Computed values

We ran PBEsol on tetragonal intermetallic SrMgPt$_2$Sn (100) (space group I$\bar{4}$m2) (8.7 Å thick film) and found that its workfunction is 3.66 eV. When the (11-20) surface of NbCuSe2 (space group P63mc) (3.5 Å film) is calculated with BEEF-vdW, the workfunction is 4.90 eV. We ran r²SCAN+rVV10 on the (100) face of orthorhombic HfNiGe (hafnium nickel germanide) (space group Pnma) (9.7 Å thick film) and found that its workfunction is 4.68 eV. When a (11-20) film of YNi2Ga (about 12 Å thick (on the ordered crystal's own axes), with Sn for the outermost Ga) is calculated with PBEsol, the workfunction is 4.37 eV. We ran r²SCAN on hexagonal C1 Hf1 Nb1 Sn1 (11$\bar{2}$0) (space group P6$_3$mc) (8.1 Å thick film) and found that its workfunction is 3.79 eV. When the (11$\bar{2}$0) face of hexagonal WMo$_2$CrN$_4$ (tungsten molybdenum chromium nitride) (space group P$\bar{6}$m2) (4.2 Å thick film) is calculated with PBEsol, the workfunction is 4.20 eV. We ran HSE06 on hexagonal intermetallic NbPtCu (11$\bar{2}$0) (space group P$\bar{6}$m2) (10.8 Å thick film) and found that its workfunction is 4.59 eV. We ran r²SCAN+D3(BJ) on tetragonal Ca1 N1 Rh1 Si1 (100) (space group P4/nmm) (5.8 Å thick film) (remark: doubtful) and found that its workfunction is 3.71 eV. When cubic intermetallic NbMo$_3$ (110) (space group Fm$\bar{3}$m) (8.9 Å thick film) is calculated with PBEsol, the workfunction is 4.60 eV. We ran PBEsol on rhombohedral intermetallic NiSnBi (11$\bar{2}$0) (space group R$\bar{3}$m) (4.2 Å thick film) and found that its workfunction is 4.30 eV. We ran LDA on a (110) film of intermetallic Pd$_2$AuBi (~9 Å thick, outermost Au replaced by Pt) and found that its workfunction is 4.89 eV. When tetragonal Br4 Cs2 I2 Tc1 (101) (space group I4/mmm) (12.4 Å thick film) is calculated with MS-PBEl, the workfunction is 5.04 eV. We ran MS-B86bl on lacunar spinel Ti$_4$GaS$_8$ (001) (14.8 Å thick film) and found that its workfunction is 4.54 eV. When a (010) film of barium disilicide (BaSi$_2$) (~8 Å thick, outermost Ba replaced by La) is calculated with HSE06, the workfunction is 3.99 eV. When cubic intermetallic MoCr (110) (space group Pm$\bar{3}$m) (12.7 Å thick film) is calculated with HSE06, the workfunction is 4.71 eV. When tetragonal C2 Hf3 N3 Zr2 (110) (space group I4mm) (4.6 Å thick film) is calculated with HSE06 (remark: doubtful: the k-mesh, or the interpolation on it, may be too coarse), the workfunction is 2.53 eV.